At the rev-vdW-DF2 on r²SCAN+rVV10 geometries level, one CH4 molecule in amorphous-phase TiSi2O6 (remark: not checked against measurements; a learned potential made the glass; in some cells counted from a lower form of the glass) shows a solution energy at the lowest site (from the free gas, negative if bound, median over 5 cells) of -0.27 eV. At the r²SCAN on r²SCAN+rVV10 geometries level, one N2 molecule in amorphous-phase TiO2 (remark: not checked against measurements; a learned potential made the glass) shows a solution energy at the lowest site (from the free gas, negative if bound, median over 5 cells) of 1.43 eV. According to rev-vdW-DF2 on r²SCAN+rVV10 geometries, one Kr atom in amorphous-phase SnO2 (remark: not checked against measurements; a learned potential made the glass) has a solution energy at the lowest site (from the free gas, negative if bound, median over 5 cells) of 2.59 eV. At the rev-vdW-DF2 on r²SCAN+rVV10 geometries level, one Ar atom in amorphous Na2Si2O5 (remark: not checked against measurements; a learned potential made the glass) shows a solution energy at the lowest site (from the free gas, negative if bound, median over 5 cells) of 0.20 eV. According to rev-vdW-DF2 on r²SCAN+rVV10 geometries, one He atom in amorphous-phase MgSiO3 (remark: not checked against measurements; a learned potential made the glass) has a solution energy at the lowest site (from the free gas, negative if bound, median over 5 cells) of 0.04 eV. At the PBE0-D3(BJ) on r²SCAN+rVV10 geometries level, one CO molecule in amorphous-phase As2Se3 (remark: not checked against measurements; a learned potential made the glass) shows a solution energy at the lowest site (from the free gas, negative if bound, median over 5 cells) of -0.22 eV. At the r²SCAN+rVV10 level, one HF molecule in amorphous-phase GeSe2 (remark: not checked against measurements; a learned potential made the glass) shows a solution energy at the lowest site (from the free gas, negative if bound, median over 5 cells) of -0.48 eV and a solution energy at the lowest site with zero-point energy (from the free gas, negative if bound, median over 5 cells) of -0.43 eV.